Simulation summary

RPBE at r2SCAN's lattice predicts that O(i) in low quartz (SiO2) (charge state 0, C1 symmetry) has a bond length r(O–O) in the defect center of 1.494 angstrom.
B2GP-PLYP-D3(BJ)//ωB97X-D3(BJ) predicts that gaseous AsMe2(SMe) (name: (methanethiolato)dimethylarsine) (remark: not checked against measurements) has a VIE of 8.43 eV and an adiabatic ionisation energy of 7.87 eV.
r2SCAN-D4//ωB97X-D3(BJ) gives the gas-phase dissociation TaEtCl → TaCl + C2H5 (remark: not checked against measurements; a ground state's spin is unsure) an energy required to break the bond at T = 0 K of 3.34 eV.
r2SCAN+rVV10 on rescaled rev-vdW-DF2 geometries predicts that substitutional Pd at a site 4.4 Å below the Ir(111) surface (remark: the same calculation in rev-vdW-DF2 missed its lab check on pure metals) has a ΔE_sub (Pd from Pd(s), Ir to Ir(s)) of 0.43 eV.
r2SCAN ΔSCF gives a H(i)-Cl(C) pair in 4H-SiC [P63mc] (4H polytype, charge +2, on the C site with 4 Si at 1.89 Å, atom: Si with 1 H at 1.46 Å, 3 C at 1.84 to 1.85 Å, 1 Cl at 2.49 Å and 2 Si at 2.62 to 2.63 Å, 1.5 Å from the defect) (remark: such values missed their lab check; the frozen core may make Si's shifts 10 to 20% too large) a ΔEB(Si 2p) relative to the same site in the perfect lattice of 0.44 eV, a Si 2p XPS chemical shift vs. the mean of all silicon sites in the defect-free crystal of 0.45 eV, a Si 2p initial-state CLS vs. the equivalent site in defect-free bulk of 0.50 eV and a ΔEB(Si 2p) due to final-state effects (vs. the same site in the pristine host) of -0.06 eV.
RPBE on rescaled r2SCAN geometries gives a free-standing 1.82 nm thick (110) film of NiAl [Pm-3m] (9 atomic layers, with 8.6 N atoms/nm² adsorbed in an ordered layer on the top face, 300 K, current along [1-10]) (remark: not checked against measurements) a Sharvin conductance per width GSh/W at a Fermi-level offset of -0.2 eV of 13.8 G₀/nm, a Sharvin conductance per width GSh/W at a Fermi-level offset of -0.1 eV of 13.4 G₀/nm, a Sharvin conductance per width GSh/W at a Fermi-level offset of +0.1 eV of 13.5 G₀/nm and a Sharvin conductance per width GSh/W at a Fermi-level offset of +0.2 eV of 13.3 G₀/nm.
BEEF-vdW on rescaled rev-vdW-DF2 geometries gives one As atom filling a single Sc vacancy in the top atomic layer of the Sc-terminated (010) facet of ScSi (axes c < a < b, As relaxes off the site) (remark: the same calculation in rev-vdW-DF2 missed its lab check on pure metals; metastable, as the impurity lies over 1 eV lower away from the site) a substitution energy of As for Sc (As referenced to gas-phase AsH3 minus 3/2 H2, Sc to solid Sc) of 0.99 eV and a seg. energy (ref. like site at depth 4.8 Å, negative favors this site) of -1.27 eV.
RPBE//r2SCAN+rVV10 predicts that a rearranged form of bare C54-TiSi2(001), after adsorbing 15.3 H per nm² (in-plane supercell area: 1.57 nm2) (remark: a rebuilt layer, which a real surface needn't reach) has a work function of 4.06 eV and a ΔWF vs. unmodified surface of -0.24 eV.